DFT results

| compound | symmetry | case | functional | remark | result |
|---|---|---|---|---|---|
| La6WO12 | #148 | Co_W | r2SCAN with HSE06 band edges | further charges may be stable | photoluminescence linewidth at 300 K for recombination of a conduction-band electron with the defect in charge state -1 0.50 eV |
| monoclinic HfO2 | - | O_i-S_O | HSE06 | S_O–O_i(+4) has rearranged away from the named sites; S_O–O_i(+2) has rearranged away from the named sites | (4+/2+) CTL above the VBM 1.39 eV; (4+/2+) CTL below the CBM 4.30 eV |
| CaF2 | #225 | interstitial Ge diffusion, fluorite-type, q = +2 | r2SCAN | r2SCAN's barrier changed by -0.34 eV from the smaller supercell to the larger, so it may not be converged in the cell's size | 3D migration barrier 2.00 eV |
| TiNb5C4 | C2/m | (001) surface, ending in half a plane of Nb over Nb and C | r2SCAN | - | displacement of surface niobium atoms away from the middle of the slab -0.20 angstrom |
| K2AuP | Cmcm | Mn on Au's site | r2SCAN+rVV10 with HSE06 band edges | - | (+/0) CTL above the VBM 0.73 eV; donor ionization energy (+/0) 0.76 eV |
| CsFe3(SeO3)2F6 | P-3m1 | (11-22) surface, ending in O over half a plane of F, O, half a plane of Se, Fe, half a plane of F, F, O, O, CsFe and O | r2SCAN+U | - | occupied surface-state level above the bulk VBM 0.47 eV; offset of the empty surface band minimum below the bulk CBM 0.19 eV; mean in-plane tensile surface stress 0.4 N/m |
| Mo3NiB3 | #63 | (130) facet, terminated by 2 B over Mo2B | r2SCAN | - | displacement of surface boron atoms away from the middle of the slab -0.06 angstrom |
| NbBr4 | C2/m | (20-1) surface, ending in 3 Br over Br | r2SCAN+rVV10 | - | computed band gap at the surface 1.05 eV |
| Hf3GeO8 | I-42m | (001) surface, ending in 2 O over 2 Hf, from the bulk band edges | r2SCAN | - | VBM depth below vacuum 8.15 eV |
| 4H-SiC | P63mc | P on C's site next to a vacancy of C | HSE06 | - | M_tot (q = +3) 0 Bohr magnetons; M_tot (q = +2) 1 Bohr magnetons; M_tot (q = +1) 0 Bohr magnetons; M_tot (q = -1) 0 Bohr magnetons |
| KTaP2O6(P2O7) | #19 | Ba_K | r2SCAN with HSE06 band edges | further charges may be stable | number of unpaired electrons in the +1 charge state 0.00; number of unpaired electrons in the 0 charge state 1 |
| zincblende GaAs | #216 | O_As-Mg_Ga | HSE06 | - | E_bind (positive if bound) for Mg_Ga′ + O_As• ⇌ (Mg_Ga–O_As)× 1.37 eV; E_bind (positive if bound) for Mg_Ga′ + O_As× ⇌ (Mg_Ga–O_As)′ 1.17 eV |
| AuIn5Te8 | #5 | (100) facet, terminated by 2 Te (out of InTe2) over In (out of InTe2) and Te | r2SCAN+rVV10 | - | specific surface energy 0.40 J m⁻² |
| ScSbSe3 | #11 | V_Sb, growth conditions most conducive to defect formation | r2SCAN+rVV10 with HSE06 band edges | further charges may be stable | formation energy E_f of the defect with charge -3 for a Fermi level at the top of the valence band 1.27 eV |
| ordered Hg0.25Cd0.75Se | #215 | F_Se, growth conditions most conducive to defect formation | r2SCAN+rVV10 with HSE06 band edges | - | formation energy E_f of the defect with charge +1 for a Fermi level at the top of the valence band 0.24 eV; formation energy E_f of the defect with charge 0 for a Fermi level at the top of the valence band 1.30 eV; formation energy E_f of the defect with charge -1 for a Fermi level at the top of the valence band 2.65 eV |
| TlAg2RuBr8 | #10 | - | r2SCAN+rVV10 | - | computed Eg (with SOC) 0.00 eV |
| MgMnGa2O6 | R3 | (11-20) surface, ending in O over O, O and MgMnGa2, from the bulk band edges | r2SCAN+U | - | VBM depth below vacuum 7.89 eV |
| ErAl2 | #227 | (110) facet, terminated by half a layer of Al over ErAl | r2SCAN | - | mean in-plane tensile surface stress 0.8 N/m |
| Rb2Mg5As4 | Cmcm | Al on Mg's site, site 8g at 0.14 0.37 0.25 | HSE06 | further charges may be stable | (+/0) CTL above the VBM 2.09 eV; donor ionization energy (+/0) 0.02 eV |
| HoIr2 | Fd-3m | (311) surface, ending in half a plane of Ir over Ho | r2SCAN | - | specific surface energy 2.16 J m⁻² |
| Sr2Au4Ge3Si | P-4m2 | (001) surface, ending in half a plane of Sr over Au and, on the other side, ending in half a plane of Sr over Ge | r2SCAN | - | surface energy γ̄ (mean of top and bottom surfaces) 1.08 J m⁻²; mean surface stress (fxx + fyy)/2 (tension positive) -0.5 N/m |
| BaCu2O2 | #141 | K_Ba, growth conditions most conducive to defect formation | r2SCAN with HSE06 band edges | - | formation energy E_f of the defect with charge 0 for a Fermi level at the top of the valence band 0.72 eV; formation energy E_f of the defect with charge -1 for a Fermi level at the top of the valence band 0.79 eV |
| paracelsian-type SrGa2Si2O8 | - | V_Si, atomic position 4e: 0.45, 0.7, 0.06 | r2SCAN with HSE06 band edges | - | zero-phonon line for electron capture in charge state 0 3.01 eV; reorganization energy for electron capture by the q = 0 defect 3.35 eV |
| InTaOBr2Cl2 | C2 | - | HSE06 | - | computed band gap energy Eg of the free-standing monolayer 1.94 eV |